Simulation summary

compound  case  method  lattice thermal conductivity along c at 450 K by the Boltzmann equation in r2SCAN [W/(m K)]
cubic aluminum arsenide  temperature: 450  r2SCAN+rVV10  58.66